Computed values

BaPbV2Se6 (space group P-6m2) by DFT-PBE (remark: doubtful: the cell and its end members may not have kept one structure) -> energy of mixing from BaVSe3 and PbVSe3 in the P63/mmc structure 2.435 meV/atom